Calculated properties

According to SevenNet-l3i5 (machine-learned potential), Ru₂RhNi₂Ga₅ intermetallic (R3̄m, no. 166) has a stiffness matrix element C44 of 14.08 GPa, a Poisson's ratio (Hill) of 0.441, a polycrystalline P-wave velocity of 4.594 km/s, a v_t (polycrystal) of 1.488 km/s and a Debye temperature (elastic) of 212.4 K.
According to r²SCAN, LaCo₂Zn₂ intermetallic (I4/mmm, no. 139) has a theoretical density of 7.712 g/cm3, an average nearest-neighbour interatomic distance of 2.482 Å, an a of 4.055 Å, a unit-cell parameter c of 10.15 Å and an average distance from the Co site to its 5 nearest neighbors of 2.429 Å.
At the optPBE-vdW level, ZnAl₂SiN₄ (I4̄2m, no. 121) (in the unit cell of ZnAl₂GeN₄) shows a B_0 of 154 GPa.
According to r²SCAN, NbMoRu₂Co₂ intermetallic (Cm, no. 8) (biaxially strained by -1.5% in the (001) plane) has a maximum distance from Nb to its first-shell neighbors of 2.986 Å.
According to SOGGA, Ag2S3 (R-3m) (at 2.5 GPa) has a density of states within about 0.2 eV of the Fermi energy of 0.442 states/eV per atom.
At the rVV10 level, beta-O (biaxially strained by -2% in the (0001) plane) shows an electron effective mass m* of 2.85 m_0.
At the GGA-PBEsol level, Au₂CdGeSe₄ (Amm2, no. 38) shows a cell volume per atom of 25.8 Å^3/atom.
At the MS-PBEl level, the iron germanide Fe₅Ge₂ (C2/m, no. 12) (ferromagnetic order) (remark: doubtful: it includes the strain energy of another functional's geometry) shows a formation energy per atom of -0.11 eV/atom.
According to N12-SX, Li3AcAs2 (P-3m1) has a calculated electronic band gap of 0.94 eV.
According to SOGGA, the calcium hafnium niobium selenide Ca₂HfNbSe₆ (P4/mmm, no. 123) (remark: doubtful: it includes the strain energy of another functional's geometry) has a formation energy per atom of -1.01 eV/atom.
According to r²SCAN, LiSeAsS (Cm, no. 8) (biaxially strained by +1% in the (100) plane) has an electron effective mass m* of 0.12 m_0.
At the r²SCAN level, Au₆InSn intermetallic (Cmmm, no. 65) (sheared by +0.75% between the [100] and [010] axes) shows a calculated electronic band gap of 0.00 eV.